## K2UCl4F2 (P-1)
r2SCAN+U shifted to the HSE06 gap results
direct optical absorption onset E_onset at 1 μm⁻¹: 5.32 eV
calculated absorption onset energy minus bandgap: 1.73 eV
direct optical absorption onset E_onset at 10 μm⁻¹: 5.62 eV
direct contribution to the absorption coefficient at 589 nm: 0.00 per μm
theoretical maximum power conversion efficiency of a 0.5 μm thick solar cell from direct absorption: 0.0 %

## KBaFeF6 (P312)
r2SCAN+U shifted to the HSE06 gap results
direct optical absorption onset E_onset at 1 μm⁻¹: 5.48 eV
calculated absorption onset energy minus bandgap: 0.01 eV
direct optical absorption onset E_onset at 10 μm⁻¹: 6.47 eV
direct contribution to the absorption coefficient at 589 nm: 0.00 per μm
theoretical maximum power conversion efficiency of a 0.5 μm thick solar cell from direct absorption: 0.0 %

## VP2O7 (C2/c)
r2SCAN+U shifted to the HSE06 gap results
direct optical absorption onset E_onset at 1 μm⁻¹: 5.47 eV
calculated absorption onset energy minus bandgap: 1.19 eV
direct optical absorption onset E_onset at 10 μm⁻¹: 6.53 eV
direct contribution to the absorption coefficient at 589 nm: 0.00 per μm
theoretical maximum power conversion efficiency of a 0.5 μm thick solar cell from direct absorption: 0.0 %

## C13H19NO5 (P21)
r2SCAN+rVV10 shifted to the HSE06 gap results
direct optical absorption onset E_onset at 1 μm⁻¹: 5.87 eV
calculated absorption onset energy minus bandgap: 0.03 eV
direct optical absorption onset E_onset at 10 μm⁻¹: 6.31 eV
direct contribution to the absorption coefficient at 589 nm: 0.00 per μm
theoretical maximum power conversion efficiency of a 0.5 μm thick solar cell from direct absorption: 0.0 %